Simulation summary

Task: estimate the ωB97M-V/SMD//B3LYP-D4 result for the aqueous cleavage of the Ge-Se bond of GeH2(OH)-SeGeH3 (a cluster model of GeSe) by HBr (3 further explicit waters, etchant at 1 mol/L, its parts already together, direct path with no adduct) (remark: this method missed its lab check; the vibrations don't confirm a saddle).
Answer: electronic energy of the transition state relative to the separated reactants (Ge-Br forms and Ge-Se breaks) 8.1 kJ/mol